DFT results

| Crystal | Symmetry | System | experiment | Method | Result |
|---|---|---|---|---|---|
| 8H-carborundum | - | - | band gap 2.86 eV (8H, indirect, exciton gap) | HSE06 | computed largest gap near EF 2.663 eV; computed energy gap between occupied and unoccupied states 2.663 eV |
| tetragonal B2AsP | P-4m2, tetragonal | - | - | GFN1-xTB (tight binding) | computed largest gap near EF 1.609 eV; computed energy gap between occupied and unoccupied states 1.609 eV |
| Rb2SnSb2 | C2/c | Te substituting for Sb, 1 in 12 | - | r2SCANh | computed largest gap near EF 0.563 eV; computed energy gap between occupied and unoccupied states 0.528 eV; net spin magnetic moment per cell 1 Bohr magnetons; highest spin magnetic moment among all atomic sites 0.096 Bohr magnetons |
| hafnium(IV) sulfide (HfS2) | - | substitutional zirconium impurity at the hafnium site in a sheet, site fraction 1/16 | - | HISS | computed largest gap near EF 2.586 eV; computed energy gap between occupied and unoccupied states 2.586 eV |